DFT results

Pm-3m HfRu(111) on R-3m CdCl2(0001) by r²SCAN+rVV10 with HSE06 band edges (remark: this method failed a lab check: a barrier's change between two metals on one substrate) => n-type Schottky barrier 0.476 eV, p-type Schottky barrier 4.39 eV